DFT results

With r2SCAN, we obtain for Zn2Cu5Pd in Pbam a mean Bader charge (Pd) of -0.52 e, a mean Bader charge (Cu) of -0.02 e and a mean Bader charge (Zn) of 0.31 e.
With r2SCAN, we obtain for CaYRu2Si2 in P4mm a mean Bader charge (Ca) of 1.34 e, a mean Bader charge (Y) of 1.62 e, a mean Bader charge (Ru) of -1.10 e and a mean Bader charge (Si) of -0.38 e.